DFT results

Within HSE06, intermetallic Nb₃MoRu (010) (Cmcm) (16.1 Å thick film) is found to have a theoretical bandgap of 0.0 eV.
A film with its surfaces parallel to the (100) planes of lanthanum palladium gold germanide LaPdAuGe₂ (ca. 9 Å thick, in the ordered crystal's own setting, outermost Au sites occupied by Cu) was studied in GGA-PBEsol, where its theoretical bandgap equals 0.0 eV.
Within PBEsol+U, the indium manganese vanadium fluoride InMnVF₆ (P312) (remark: doubtful: the cells may differ in a second way, such as a distortion that only some of them made, so their differences needn't come from the stated change) is found to have a theoretical bandgap of 0.0 eV.
Cd₄HgS₄Se (Cm) was studied in HSE06, where its theoretical bandgap equals 1.5 eV.